DFT results

orthorhombic VIrB$_{3}$ (Cmcm) by r2SCAN meta-GGA → PDOS(E$_{F}$) of vanadium 3d orbitals per eV per atom of V 1.14, PDOS(E$_{F}$) of iridium 5d orbitals per eV per atom of Ir 0.26, PDOS(E$_{F}$) of boron 2p orbitals per eV per atom of B 0.044
tetragonal MgTi$_{4}$Rh$_{5}$ (P4/mmm) by r2SCAN meta-GGA → PDOS(E$_{F}$) of titanium 3d orbitals per eV per atom of Ti 1.13, PDOS(E$_{F}$) of rhodium 4d orbitals per eV per atom of Rh 0.61
orthorhombic AgAu$_{10}$Ga$_{2}$ (Fmmm) by r2SCAN meta-GGA → PDOS(E$_{F}$) of silver 4d orbitals per eV per atom of Ag 0.028, PDOS(E$_{F}$) of gold 5d orbitals per eV per atom of Au 0.080, PDOS(E$_{F}$) of gallium 4s orbitals per eV per atom of Ga 0.069, PDOS(E$_{F}$) of gallium 4p orbitals per eV per atom of Ga 0.38
BaCu2AlS4 (I222) by r2SCAN meta-GGA → PDOS(E$_{F}$) of barium 5d orbitals per eV per atom of Ba 0.007, PDOS(E$_{F}$) of copper 3d orbitals per eV per atom of Cu 0.17, PDOS(E$_{F}$) of aluminum 3p orbitals per eV per atom of Al 0.005, PDOS(E$_{F}$) of sulfur 3p orbitals per eV per atom of S 0.10